DFT results

Formula	Space group	Case	Method	QTAIM atomic charge of C in the ground state [e]
alpha-quartz SiO₂	P3₂21	carbon–fluorine complex (C_O–Fᵢ), charge +1, atom: C with 1 F at 1.29 Å and 2 Si at 1.90 to 1.91 Å, part of the defect	r2SCAN	-0.19